{"formula": "AgAuMgY", "sg": "I4/mmm", "xc": "r2SCAN", "E_f [eV per atom]": -0.52}
{"formula": "BrCl₃Nb", "sg": "C2/m", "xc": "MACE-MPA-0+D3(BJ) (machine-learned potential)", "E_f [eV per atom]": -1.40}